According to hybrid DFT (HSE06), a Si–Sc defect pair (SiHf–ScHf) in ferroelectric orthorhombic hafnium oxide (charge -2, spin 1/2, about C1 symmetry, nucleus: Hf with 7 O at 2.09 to 2.23 Å, 3.32 Å from the atom with the most spin) (remark: the electron may be partly the host's own; the isotropic part lacks core polarization) has a principal ¹⁷⁷Hf hyperfine value (smallest in size) of 7.01 MHz, a principal ¹⁷⁷Hf hyperfine value (middle in size) of 7.09 MHz and a principal ¹⁷⁷Hf hyperfine value (largest in size) of 8.87 MHz.